## Cr3CN in Cmcm
PET-OMat-S (machine-learned potential) results
E_f: -0.3 eV atom⁻¹

## CaMg₅Y₄ in #123
PET-OMAD-S (machine-learned potential) results
E_f: -0.1 eV atom⁻¹